Computed values

[r2SCAN+rVV10] amorphous Al2O3 surface bearing 7.2 OH groups per nm², reaction O-H* + BuCN → O-(BuCN·H)* (BuCN = pentanenitrile), 1.11 nm² of surface per supercell (remark: one patch of a glass that a learned potential made; the slab has a lower form): length of the new H-N bond in the product = 1.02 Å, length of the new C-O bond in the product = 1.41 Å
[r2SCAN+rVV10] otherwise clean GaN(11-20), reaction OH* → O* + H* (decomposition of an adsorbed fragment; the group's H moves to a surface N atom that is three or more bonds from its site, and its O atom bonds to a surface Ga atom that is two bonds from its site) at two bonded surface atoms (Ga-OH and N-H), simulation box cross-sectional area: 1.14 nm2: length of the new H-N bond in the product = 1.03 Å, length of the new O-Ga bond in the product = 1.98 Å
[r2SCAN+rVV10] a-Si3N4 slab terminated by NH2 (4.3 nm⁻²) and NH (4.3 nm⁻²), reaction MeSH → SMe* + H* (by S-H scission, opening one of the surface's Si-N bonds; MeSH = methanethiol), 1.16 nm² of surface per supercell (remark: its edge-sharing tetrahedra may be unusually reactive; one patch of a glass that a learned potential made; the slab has a lower form): length of the new H-N bond in the product = 1.01 Å, length of the new S-Si bond in the product = 2.17 Å
[r2SCAN+rVV10] bare TiN(100), reaction MeSH → CH3S* + H* (by C-H scission, with the H going to the surface's N; MeSH = methanethiol), 1.16 nm² cell: length of the new H-N bond in the product = 1.02 Å